Simulation summary

| compound | symmetry | theory | result |
|---|---|---|---|
| Cr6HoGe6 | Amm2, no. 38 | DFT (r2SCAN) | shortest Ge–Ge bond length 2.54 Å; shortest Cr–Cr bond length 2.55 Å; minimum chromium–germanium bond distance d_min 2.56 Å; minimum holmium–germanium bond distance d_min 2.87 Å |
| La2Pt4ZnSn3 | P-4m2 | DFT (r2SCAN) | minimum platinum–tin bond distance d_min 2.60 Å; minimum platinum–zinc bond distance d_min 2.63 Å; minimum lanthanum–zinc bond distance d_min 3.47 Å |
| In3SeCl7 | P3m1, no. 156 | r²SCAN+rVV10 | minimum indium–chlorine bond distance d_min 2.54 Å; minimum indium–selenium bond distance d_min 2.61 Å |
| Ag3RhMg4 | P4/mmm, no. 123 | DFT (r2SCAN) | minimum magnesium–rhodium bond distance d_min 2.69 Å; minimum magnesium–silver bond distance d_min 2.85 Å |
| Pb4Po3I2 | C2/m | r²SCAN+rVV10 | minimum lead–polonium bond distance d_min 3.18 Å; minimum lead–iodine bond distance d_min 3.28 Å |
| ZnPtIrV | P4mm, no. 99 | DFT (r2SCAN) | minimum vanadium–iridium bond distance d_min 2.57 Å; minimum iridium–zinc bond distance d_min 2.68 Å; minimum platinum–zinc bond distance d_min 2.69 Å |
| Pt2Ca2Si | Fdd2, no. 43 | DFT (r2SCAN) | minimum platinum–silicon bond distance d_min 2.42 Å; minimum calcium–platinum bond distance d_min 2.99 Å |
| Al2Ti5Sb | I4/mcm, no. 140 | DFT (r2SCAN) | shortest Al–Al bond length 2.63 Å; minimum titanium–aluminum bond distance d_min 2.70 Å; minimum titanium–antimony bond distance d_min 2.83 Å |
| Sn2Sc | I4_1/amd, no. 141 | DFT (r2SCAN) | shortest Sn–Sn bond length 2.95 Å; minimum scandium–tin bond distance d_min 3.04 Å |
| IrCu2Na3O6 | C2/m, no. 12 | DFT (r2SCAN) | minimum iridium–oxygen bond distance d_min 2.02 Å; minimum copper–oxygen bond distance d_min 2.06 Å; minimum sodium–oxygen bond distance d_min 2.34 Å |
| C7H8Cl2O4 | C2 | r²SCAN+rVV10 | minimum carbon–hydrogen bond distance d_min 1.09 Å; minimum carbon–oxygen bond distance d_min 1.18 Å; minimum carbon–chlorine bond distance d_min 1.79 Å |
| Cu2YTlF8 | I422, no. 97 | DFT (r2SCAN) | minimum copper–fluorine bond distance d_min 1.89 Å; minimum yttrium–fluorine bond distance d_min 2.28 Å; minimum thallium–fluorine bond distance d_min 2.76 Å |
| NbIrIn | P-62m | DFT (r2SCAN) | minimum iridium–indium bond distance d_min 2.73 Å; minimum niobium–iridium bond distance d_min 2.87 Å |
| Al4ZnAg3Sr2 | P-4m2, no. 115 | DFT (r2SCAN) | minimum silver–aluminum bond distance d_min 2.62 Å; minimum zinc–aluminum bond distance d_min 2.62 Å; minimum strontium–silver bond distance d_min 3.42 Å |
| Cu2Ca | P6/mmm, no. 191 | DFT (r2SCAN) | shortest Cu–Cu bond length 2.40 Å; minimum calcium–copper bond distance d_min 3.08 Å |
| Sn2Ni | P-1, no. 2 | DFT (r2SCAN) | minimum nickel–tin bond distance d_min 2.55 Å |
| Ba2P6O17 | P2_1/c, no. 14 | DFT (r2SCAN) | minimum phosphorus–oxygen bond distance d_min 1.46 Å; minimum barium–oxygen bond distance d_min 2.56 Å |
| ZnNi7Sb2 | I4/mmm, no. 139 | DFT (r2SCAN) | shortest Ni–Ni bond length 2.48 Å; minimum nickel–zinc bond distance d_min 2.48 Å; minimum nickel–antimony bond distance d_min 2.54 Å |
| NaLiCd2F6 | R3 | DFT (r2SCAN) | minimum lithium–fluorine bond distance d_min 2.03 Å; minimum cadmium–fluorine bond distance d_min 2.18 Å; minimum sodium–fluorine bond distance d_min 2.19 Å |
| Ba3La2UP6 | C2/m | r²SCAN+rVV10 | minimum uranium–phosphorus bond distance d_min 2.72 Å; minimum lanthanum–phosphorus bond distance d_min 3.01 Å; minimum barium–phosphorus bond distance d_min 3.21 Å |
| C10H16Ag2Br4N4 | P21/c | r²SCAN+rVV10 | minimum carbon–hydrogen bond distance d_min 1.08 Å; minimum carbon–nitrogen bond distance d_min 1.33 Å; minimum hydrogen–bromine bond distance d_min 2.67 Å; minimum silver–bromine bond distance d_min 2.68 Å |
| MgPd5 | Cmmm | DFT (r2SCAN) | minimum magnesium–palladium bond distance d_min 2.76 Å; shortest Pd–Pd bond length 2.76 Å |
| K4U5O21Te2 | P-1, no. 2 | DFT (r2SCAN) | minimum uranium–oxygen bond distance d_min 1.82 Å; minimum tellurium–oxygen bond distance d_min 1.86 Å; minimum potassium–oxygen bond distance d_min 2.65 Å |
| Th2O8As2 | Cm, no. 8 | DFT (r2SCAN) | minimum arsenic–oxygen bond distance d_min 1.67 Å; minimum thorium–oxygen bond distance d_min 2.12 Å |